DFT results

Calculations on La at the Hf position in m-hafnia (charge 0, spin 1/2, about C1 symmetry, nucleus: O with 3 Hf at 2.05 to 2.14 Å, 4.93 Å from the atom with the most spin) with HSE yield a ¹⁷O A-tensor eigenvalue of smallest magnitude of 0.36 MHz, an oxygen-17 hyperfine interaction tensor eigenvalue with the middle absolute value of 0.45 MHz, an oxygen-17 hyperfine interaction tensor eigenvalue farthest from zero of -7.40 MHz and a core-polarisation term of the isotropic ¹⁷O HFCC of 2.04 MHz.
Calculations on Si at the Ga position adjacent to a N-site vacancy in α-gallium(III) nitride (net magnetization 1 μB (q = +3), 0 μB (q = +2), metastable geometry for q = +2) with r²SCAN (remark: one charge is never the lowest (negative U); the pair isn't bound at some charges; one charge would lose its carrier to a band; such energies were too low in their lab check) yield a vertical emission energy for radiative capture of an electron by the defect in charge state +3 of 1.56 eV and an E_abs for hole photoemission to the valence band from q = +3 (vertical) of 0.80 eV.
With ωB97M(2)//PBE0-D3(BJ), we obtain for the gas-phase reaction SiH3(nBu) → SiH2 + butane an enthalpy of reaction at 298 K of 222.6 kJ/mol.
With r²SCAN, we obtain for a native Si interstitial in pentatungsten trisilicide (I4/mcm, tetragonal) (silicon split-interstitial pair centered on an silicon lattice site, approx. ⟨001⟩-oriented) a relaxation volume in a 128-site supercell of 16.0 Å³ and a Bader charge of the Si interstitial of 0.14 e.
Calculations on the reaction Pt(acac)* → Pt(CH3C(O)CHC(CH2)O)* + H* on Pt(111) (acac: acetylacetonate) with optB88-vdW//rev-vdW-DF2 (remark: the same calculation in rev-vdW-DF2 missed its lab check) yield an activation barrier relative to the adsorbed reactant of 0.93 eV.
With RPBE, we obtain for the coincidence interface of Ir(111) with Ti-terminated TiN(111) (16:13 lattice match, 13.9° rotation, strains of 0.8% and 0.8% in TiN) (remark: not checked against measurements; an idealized interface) a work of separation on the Ir side of the interface, with the Ir interfacial layer left behind of 2.91 J/m².
With transition-state theory on r²SCAN-D4//PBE0-D3(BJ) with Lindemann falloff, we obtain for the gas-phase reaction SiBr3N(CH3)2 → CH3NCH2 + SiHBr3 (remark: the same calculation in ωB97M-V missed its lab check on main-group rates) a log10(k/s⁻¹) at 300 °C and 100 Pa N2 of -13.5.
With GGA-PBEsol, we obtain for a large island of monatomic height on the (100) surface of aluminum (Fm-3m, cubic) (unreconstructed surface, 2D Wulff shape from step edges parallel to [010] and [011], T = 0 K) (remark: the same calculation in r2SCAN+rVV10 missed its lab check; not converged with the slab's thickness or the k-mesh) a maximum-to-minimum width ratio of the island of 1.37, a fraction of the island perimeter made up of steps along [010] of 4 % and a fraction of the island perimeter made up of steps along [011] of 96 %.
With ωB97M-V//r²SCAN+rVV10, we obtain for the ligand transfer F* + BCl3 → Cl* + BFCl2, which hands Cl to a top Hf atom (originally bonded to 6 F) on amorphous HfF4 (1.39 nm² cell) (remark: not checked against measurements; one site of one small amorphous model) an adsorption energy of the unreacted molecule (negative = exothermic) of -0.65 eV, a reaction energy ΔE = E(separated products) − E(separated reactants) of -0.44 eV, an energy of the adsorbed product state with respect to the separated reactants of -0.75 eV and a ΔE_des of the gaseous product of 0.32 eV.
With r²SCAN+rVV10//rev-vdW-DF2, we obtain for the decomposition of adsorbed Rh(cyclo[CCHCHCHCH])(C2H4)2 to adsorbed Rh(C2H4)2 and adsorbed cyclo[CCHCHCHCH] on the Al/Rh termination of RhAl(110) (remark: this method puts whole depositions too far uphill) a reaction energy relative to isolated adsorbed species, without coadsorbate interactions of 0.09 eV.
Calculations on a freestanding 3.1-nm-thick (100)-oriented thin film of gold (Fm-3m, cubic) (15 monolayers) with PBEsol on rescaled r²SCAN geometries (remark: not checked against measurements) yield a per-atom excess energy E_exc vs. bulk (0 K) of 0.081 eV/atom and an energy relative to bulk, normalised to the nominal surface area (T = 0 K) of 1.17 J/m².
Calculations on the rupture of the Si–H bond in SiH3-H on reaction with F⁻ in aqueous medium (3 extra explicit H2O, [etchant] = 1 M, associative pathway) with ωB97M-V/SMD//B3LYP-D4 (remark: this method missed its lab check) yield a Gibbs energy of activation at 25 °C taken as the largest increase from the reactants or any preceding minimum of 108.2 kJ/mol, a log10 of the per-bond transition state theory rate in s⁻¹ at 25 °C in 1 M etchant of -6.2 and a log10 of the bimolecular Eyring rate constant per bond (L mol⁻¹ s⁻¹, 25 °C, dilute limit) of -6.2.
With HSE06 on r²SCAN geometries, we obtain for an O atom (bonded to 1 In, 1 Ga and 2 Zn; 2.98 Å from the defect) at interstitial H (charge +1; as a hydroxyl; nearest metals Ga at 2.4 Å, Zn at 2.5 Å, Zn at 2.7 Å, Zn at 2.8 Å and Ga at 2.9 Å) in InGaZnO4 with an amorphous structure (remark: such values missed their lab check; a learned potential made the glass; includes a lasting rearrangement of the glass) a ¹⁷O NMR quadrupolar coupling parameter C_Q of -2.85 MHz.
With r²SCAN-D4//ωB97X-D3(BJ), we obtain for the homogeneous gas-phase protolytic reaction between RhCl(CO)2 and HCOOH producing Rh(HCOO)(CO)2 and HCl (remark: the same calculation in ωB97M-V missed its lab check on activation energies; the saddle lies below the separated products) a H(TS) − H(separated reactants) at 298 K on the singlet (S = 0) surface of -41.9 kJ/mol.
With transition-state theory on r²SCAN+rVV10, we obtain for the reaction C4H12NSi* + H2 → C4H13NSi + H* at a full inhibitor layer of bis(dimethylamino)dimethylsilane (bound by SiMe2(NMe2)2 + H* → SiC4H12N* + C2H7N; 0.7 per nm²) on methyl-terminated amorphous SiO2 with residual OH (2.8 Si-CH3 and 1.4 OH per nm²), a model of SiOCH (1.45 nm² surface unit cell, gas-phase pressure of 10 Pa) (remark: this method missed its lab check on layers' densities and losses; one patch of a glass that a learned potential made; the slab may have a lower form) an Arrhenius parameter E_a for the rate constant from the adsorbed state at 250 °C of 2.54 eV, a log10 A (s⁻¹), reaction from the adsorbed state, 250 °C of 9.7, a log10 k_fwd (k_fwd in s⁻¹, adsorbed reactant) at 250 °C of -14.8, a common logarithm of the rate coefficient for the reverse process (per second) at 250 °C of -1.3, an Arrhenius activation energy of the gaseous product's desorption step, 250 °C of 0.45 eV and a log10 of the frequency factor for desorption of the gaseous product in s⁻¹ at 250 °C of 17.2.
Calculations on the gas-phase EI fragmentation pathway VI2 + e⁻ → VI + I⁺ + 2e⁻ with ωB97M-V//ωB97X-D3(BJ) (remark: not checked against measurements; includes a large, rough spin-orbit shift) yield an E_th (thermochemical, 0 K) of 13.49 eV.
With GGA-PBEsol, we obtain for wurtzite GaN with B on 4.17% of the cation sites ((0001) film at +3% biaxial strain, one quasi-random Ga46B2N48 cell) (remark: not checked against measurements) a low-frequency dielectric constant for E ⊥ c, clamped cell of 11.40 and a static dielectric constant along c at fixed strain of 11.65.
With RPBE//rev-vdW-DF2, we obtain for the reaction Ni(iPr-amd)2(g) + 2/3 Si3H8(g) → NiSi2(s) + 2 CH3CH(CH3)NCCH2(g) + 2 CH3CN(g) + C2H2(g) + 20/3 H2(g) (iPr-amd: N,N'-diisopropylacetamidinate) (remark: this method missed its lab check, putting depositions too far uphill) a ΔE_rxn (electronic) of 5.44 eV, a ΔG at 200 °C with each gas at 1 bar of -2.78 eV, a ΔG at 300 °C with each gas at 1 bar of -4.20 eV and a ΔG at 400 °C with each gas at 1 bar of -5.63 eV.
With r²SCAN+rVV10, we obtain for the reaction B-O + H2O → B-OH + H-O of one molecule with one B-O bond in B-doped silica glass with B/Si = 4/15 (simulated as Si30B8O72) (in the product state for a representative 1.37 Å B–O bond, attacked B coordinated by 3 O, leaving O by 1 B and 1 Si at 130° to the bond) (remark: the glass is a bond-switching model) a partial charge of the attacked boron from Bader analysis of 2.43 e, a Bader charge on the leaving O atom of -1.47 e, a Bader effective charge of the O atom originating from the molecule of -1.42 e and a net atomic charge of the transferred H from Bader analysis of 0.66 e.
With HSE06-D3(BJ)//r²SCAN+rVV10, we obtain for the reaction GeCl4 → GeCl3* + Cl* on bare Si(100), with buckled dimers (p(2×2)) (1.18 nm² cell) (remark: not checked against measurements) a ΔE_rxn (separated reactants → adsorbed products) of -3.44 eV.
Calculations on an interstitial Pt atom in β-silicon nitride (charge +1, spin 1/2, about Ci symmetry, nucleus: Si with 4 N at 1.71 to 1.77 Å, 2.82 Å from the atom with the most spin, mean of 2 alike) with HSE (remark: the isotropic part lacks core polarization) yield a ²⁹Si a_iso of 1.30 MHz and a ²⁹Si anisotropic HFCC A_aniso (A∥ = A_iso + 2A_aniso) of -0.55 MHz.
Calculations on an O vacancy in amorphous In-Ga-Zn oxide (In:Ga:Zn = 1:1:2) (162-atom sample no. 3) with HISS (remark: a learned potential made the glass; not checked against measurements) yield an energy separation E_C − E_T for the +2/0 transition between the lowest-energy sites of the two charge states of -0.02 eV.
Calculations on Ta(NtBu)(NEt2)3 adsorbed on amorphous Al2O3 with 7.2 OH per nm² (molecularly adsorbed at 0.45 per nm²) with r²SCAN+rVV10 (remark: one small patch, and a learned potential made the glass; the surface is metastable, as it has a lower form; at best metastable, as a reacted form is lower in r2SCAN+rVV10) yield a deformation energy of the surface of 0.44 eV, an energy cost of distorting the adsorbate from its free geometry to its adsorbed geometry of 0.80 eV, an interaction energy of adsorbate and substrate frozen in their adsorbed geometries of -2.73 eV and a nonlocal dispersion contribution to the adsorption energy of -0.90 eV.
Calculations on CH3C(CH)N* on Co(0001) with rev-vdW-DF2 yield a net adsorbate charge (Bader partitioning of the electron density) of -0.99 e, a ΔΦ upon adsorption (1 adsorbate per 0.85 nm²) of -0.73 eV and an ω_max of the adsorbate (harmonic) of 3034 cm-1.
With B2GP-PLYP-D3(BJ)//ωB97X-D3(BJ), we obtain for the gas-phase dissociative electron attachment e⁻ + ReMe4 → ReMe3⁻ + CH3 (remark: not checked against measurements) an E_th (thermochemical, 0 K) of 2.20 eV.
With ωB97M-V//ωB97X-D3(BJ), we obtain for gaseous Hf(NEtMe) (name: (ethylmethylamido)hafnium) a ground-state spin multiplicity (2S + 1) of 2.
Calculations on N on O's site in amorphous In-Ga-Zn oxide (In:Ga:Zn = 3:2:1) (at an O site originally bonded to Ga at 1.91 Å, In at 2.17 Å, In at 2.21 Å, Zn at 2.24 Å) with HISS (remark: a learned potential made the glass; not checked against measurements, and a related check on crystals missed; a single hole may be bound too weakly; one site in one model) yield a (+/0) charge transition level below the CBM of 1.63 eV, a (0/-) charge transition level below the CBM of 1.37 eV, a (+/0) charge transition level above the VBM of 1.73 eV and a (0/-) charge transition level above the VBM of 1.99 eV.
With PBEsol ΔSCF on r²SCAN geometries, we obtain for a Ge-site vacancy adjacent to an interstitial O atom in zinc blende SiGe (an ordered alloy, charge 0, atom: Si with 1 O at 1.69 Å and 3 Ge at 2.39 to 2.53 Å, 1.7 Å from the defect) (remark: such values missed their lab check; one k-point can split like atoms by about 0.3 eV; the frozen core may make Si's shifts 10 to 20% too large; less sure, as charge may have moved towards the hole) a Si 2p binding energy shift with respect to the pristine bulk of 0.91 eV.
With B3LYP-D4/C-PCM, we obtain for the first intermediate in the aqueous cleavage of the Si-O bond of Si(OH)F2-OSi(OH)3 (a cluster model of SiO2) by HF with H3O⁺ (3 further explicit waters, etchant at 1 mol/L, its parts already together, associative path; at this point: adduct) a d(Si–O) for the bond to the leaving group of 1.651 Å.
Calculations on a Ga atom (with a share of the trapped electrons; neighbours O at 1.86, 1.93 and 1.96 Å; nearest metal In at 2.70 Å; 1.8 Å from the defect) at an O vacancy (charge 0; the missing O was bonded to 3 In and 1 Ga; nearest metals Ga at 1.8 Å, In at 2.0 Å, In at 2.4 Å, In at 2.5 Å and Ga at 3.5 Å) in amorphous In-Ga-Zn oxide (In:Ga:Zn = 2:1:2) with HSE06 ΔSCF on r²SCAN geometries (remark: not checked against measurements; a learned potential made the glass) yield a ΔBE(Ga 2p) relative to the Ga mean in the defect-free film of -0.25 eV.
With ωB97M-V//ωB97X-D3(BJ), we obtain for gas-phase MnI(CO)3 fragmenting into Mn(CO)3 and atomic iodine (remark: not checked against measurements; the double hybrid and the other functionals disagree; a ground state's spin is unsure) a dissociation energy at 0 K of 2.85 eV.
With r²SCAN, we obtain for Al self-diffusion along the coincidence interface of Al(111) with N-terminated TiN(111) (matched at 13:12 surface cells, rotated by 16.1°, TiN strained by -1.7% and -1.7%) (remark: this method missed its lab check; an idealized interface; the clean interface may be only metastable; may depend on the cell's width) a formation energy of the Al self-interstitial atom (SIA) of 2.54 eV.